Calculated properties

We ran r²SCAN on a Zn atom (bonded to 4 O; 3.91 Å from the defect) at an O vacancy holding one H (charge -1; as H on metal; the missing O was bonded to 1 In, 1 Ga and 1 Zn; nearest metals Zn at 1.6 Å, Ga at 2.0 Å, In at 2.5 Å, Ga at 3.2 Å and Zn at 3.7 Å) in amorphous InGaZnO4 of low density (4.75 g/cm³) (remark: not checked against measurements; a learned potential made the glass; metals trap two of the electrons, and in HSE06 such forms are almost never as stable as charge +1; without the cell's charged background, about 0.2 eV higher per unit of positive charge; with the core hole its sign may differ) and found that its initial-state chemical shift of the Zn 1s binding energy from its mean in the defect-free film is -0.16 eV and its initial-state ΔBE(Zn 1s) vs. the same atom without the defect is -0.67 eV.

We ran r²SCAN on a Zn atom (bonded to 4 O; 3.47 Å from the defect) at an O vacancy holding one H (charge +1; as H on metal; the missing O was bonded to 1 In and 3 Zn; nearest metals Zn at 1.7 Å, In at 2.1 Å, Zn at 2.2 Å, Zn at 2.5 Å and Zn at 3.1 Å) in amorphous oxide of In and Zn in the atomic ratio 1:3 (remark: not checked against measurements; a learned potential made the glass; without the cell's charged background, about 0.2 eV higher per unit of positive charge; with the core hole its sign may differ) and found that its initial-state chemical shift of the Zn 1s binding energy from its mean in the defect-free film is 0.14 eV and its initial-state ΔBE(Zn 1s) vs. the same atom without the defect is -0.06 eV.

We ran r²SCAN on a Zn atom (bonded to 4 O; 3.77 Å from the defect) at an O vacancy (charge 0; the missing O was bonded to 1 Ga and 2 Zn; nearest metals Ga at 1.5 Å, Zn at 1.6 Å, Zn at 2.0 Å, Ga at 3.1 Å and Zn at 3.6 Å) in amorphous Ga-Zn oxide (Ga:Zn = 1:2) (remark: not checked against measurements; a learned potential made the glass; with the core hole its sign may differ) and found that its initial-state chemical shift of the Zn 1s binding energy from its mean in the defect-free film is 0.11 eV and its initial-state ΔBE(Zn 1s) vs. the same atom without the defect is -0.12 eV.

When a Zn atom (bonded to 4 O; 3.54 Å from the defect) at an O vacancy (charge +2; the missing O was bonded to 2 In, 1 Ga and 1 Zn; nearest metals In at 2.3 Å, In at 2.3 Å, Zn at 2.5 Å, Ga at 2.9 Å and In at 3.3 Å) in amorphous InGaZnO_x (In/Ga/Zn molar ratio 5/1/3) is calculated with r²SCAN (remark: not checked against measurements; a learned potential made the glass; the structure isn't a minimum in HSE06; includes a lasting rearrangement of the glass; without the cell's charged background, about 0.2 eV higher per unit of positive charge; with the core hole its sign may differ), the initial-state chemical shift of the Zn 1s binding energy from its mean in the defect-free film is 0.15 eV and the initial-state ΔBE(Zn 1s) vs. the same atom without the defect is 0.19 eV.

We ran r²SCAN on a Zn atom (bonded to 3 O and 1 H; to 4 O without the defect; 1.74 Å from the defect) at an O vacancy holding one H (charge +1; as H on metal; the missing O was bonded to 1 Ga and 2 Zn; nearest metals Ga at 1.8 Å, Zn at 1.9 Å, Zn at 2.3 Å, Zn at 2.6 Å and Ga at 3.3 Å) in amorphous InGaZnO_x (In/Ga/Zn molar ratio 1/3/6) (remark: not checked against measurements; a learned potential made the glass; without the cell's charged background, about 0.2 eV higher per unit of positive charge; with the core hole its sign may differ) and found that its initial-state chemical shift of the Zn 1s binding energy from its mean in the defect-free film is 1.29 eV and its initial-state ΔBE(Zn 1s) vs. the same atom without the defect is 0.91 eV.

We ran r²SCAN on a Zn atom (bonded to 4 O; 3.08 Å from the defect) at an O vacancy holding two H (charge +2; as one H on metal and a hydroxyl; the missing O was bonded to 2 In and 1 Zn; nearest metals Zn at 1.9 Å, In at 2.0 Å, In at 2.3 Å, In at 3.2 Å and In at 3.4 Å) in amorphous oxide of In and Zn in the atomic ratio 1:1 (remark: not checked against measurements; a learned potential made the glass; without the cell's charged background, about 0.2 eV higher per unit of positive charge; with the core hole its sign may differ) and found that its initial-state chemical shift of the Zn 1s binding energy from its mean in the defect-free film is -0.06 eV and its initial-state ΔBE(Zn 1s) vs. the same atom without the defect is 0.09 eV.

When a Zn atom (bonded to 5 O; to 6 O without the defect; 2.55 Å from the defect) at interstitial H (charge -1; as H on metal; nearest metals Zn at 1.6 Å, In at 2.1 Å, Zn at 2.6 Å, Zn at 2.7 Å and Zn at 3.1 Å) in amorphous InGaZnO_x (In/Ga/Zn molar ratio 3/1/2) is calculated with r²SCAN (remark: not checked against measurements; a learned potential made the glass; usually not the lowest form at this charge; without the cell's charged background, about 0.2 eV higher per unit of positive charge; with the core hole its sign may differ), the initial-state chemical shift of the Zn 1s binding energy from its mean in the defect-free film is -0.22 eV and the initial-state ΔBE(Zn 1s) vs. the same atom without the defect is 0.12 eV.

We ran r²SCAN on a Zn atom (neighbours O at 1.96, 1.97 and 1.98 Å; H at 1.69 Å; nearest metal Ga at 3.27 Å; 1.69 Å from the defect) at interstitial H (charge -1; as H on metal; nearest metals Zn at 1.7 Å, Zn at 2.1 Å, Ga at 2.5 Å, In at 3.2 Å and Zn at 3.4 Å) in amorphous InGaZnO_x (In/Ga/Zn molar ratio 1/3/2) (remark: not checked against measurements; a learned potential made the glass; usually not the lowest form at this charge; without the cell's charged background, about 0.2 eV higher per unit of positive charge; with the core hole its sign may differ) and found that its initial-state chemical shift of the Zn 1s binding energy from its mean in the defect-free film is -0.11 eV and its initial-state ΔBE(Zn 1s) vs. the same atom without the defect is 0.01 eV.

When a Zn atom (bonded to 4 O; 3.56 Å from the defect) at an O vacancy holding one H (charge -1; as H on metal; the missing O was bonded to 2 Ga and 1 Zn; nearest metals Ga at 1.6 Å, Zn at 2.0 Å, In at 3.0 Å, Zn at 3.2 Å and Zn at 3.4 Å) in amorphous InGaZnO_x (In/Ga/Zn molar ratio 1/1/2) is calculated with r²SCAN (remark: not checked against measurements; a learned potential made the glass; it may ionize in a larger cell; metals trap two of the electrons, and in HSE06 such forms are almost never as stable as charge +1; includes a lasting rearrangement of the glass; without the cell's charged background, about 0.2 eV higher per unit of positive charge; with the core hole its sign may differ), the initial-state chemical shift of the Zn 1s binding energy from its mean in the defect-free film is -0.04 eV and the initial-state ΔBE(Zn 1s) vs. the same atom without the defect is 0.08 eV.

We ran r²SCAN on a Zn atom (bonded to 3 O; to 4 O without the defect; 2.56 Å from the defect) at an O vacancy holding one H (charge +1; as H on metal; the missing O was bonded to 2 In and 2 Zn; nearest metals In at 2.1 Å, Zn at 2.2 Å, Zn at 2.6 Å, In at 2.6 Å and Zn at 3.3 Å) in amorphous oxide of In and Zn in the atomic ratio 2:1 (remark: not checked against measurements; a learned potential made the glass; without the cell's charged background, about 0.2 eV higher per unit of positive charge; with the core hole its sign may differ) and found that its initial-state chemical shift of the Zn 1s binding energy from its mean in the defect-free film is 0.70 eV and its initial-state ΔBE(Zn 1s) vs. the same atom without the defect is 0.78 eV.

When a Zn atom (bonded to 4 O; 2.35 Å from the defect) at an O vacancy holding two H (charge +2; as one H on metal and a hydroxyl; the missing O was bonded to 2 Ga and 1 Zn; nearest metals Ga at 1.4 Å, Zn at 1.9 Å, Ga at 2.3 Å, Zn at 3.6 Å and Zn at 3.6 Å) in amorphous oxide of Ga and Zn in the atomic ratio 1:5 is calculated with r²SCAN (remark: not checked against measurements; a learned potential made the glass; includes a lasting rearrangement of the glass; without the cell's charged background, about 0.2 eV higher per unit of positive charge; with the core hole its sign may differ), the initial-state chemical shift of the Zn 1s binding energy from its mean in the defect-free film is -0.05 eV and the initial-state ΔBE(Zn 1s) vs. the same atom without the defect is -0.23 eV.

We ran r²SCAN on a Zn atom (bonded to 3 O; to 5 O without the defect; 3.47 Å from the defect) at interstitial H (charge -1; as a hydroxyl; nearest metals Zn at 2.4 Å, Zn at 2.5 Å, In at 2.6 Å, In at 2.6 Å and In at 3.1 Å) in amorphous InGaZnO_x (In/Ga/Zn molar ratio 5/1/6) (remark: not checked against measurements; a learned potential made the glass; it may ionize in a larger cell; metals trap two of the electrons, and in HSE06 such forms are almost never as stable as charge +1; includes a lasting rearrangement of the glass; without the cell's charged background, about 0.2 eV higher per unit of positive charge; with the core hole its sign may differ) and found that its initial-state chemical shift of the Zn 1s binding energy from its mean in the defect-free film is 0.58 eV and its initial-state ΔBE(Zn 1s) vs. the same atom without the defect is 0.76 eV.

We ran r²SCAN on a Zn atom (bonded to 3 O; to 4 O without the defect; 1.68 Å from the defect) at an O vacancy (charge 0; the missing O was bonded to 2 In and 1 Zn; nearest metals Zn at 1.7 Å, In at 1.9 Å, In at 2.1 Å, In at 3.3 Å and Zn at 3.5 Å) in amorphous InGaZnO_x (In/Ga/Zn molar ratio 2/1/3) (remark: not checked against measurements; a learned potential made the glass; it may ionize in a larger cell; with the core hole its sign may differ) and found that its initial-state chemical shift of the Zn 1s binding energy from its mean in the defect-free film is 0.76 eV and its initial-state ΔBE(Zn 1s) vs. the same atom without the defect is 0.84 eV.